DFT results

Calculations on Ti3Mo3Ge2Si (P-62m) ([0001] axis strained uniaxially by +2%) with LDA yield a computed band gap of 0.00 eV.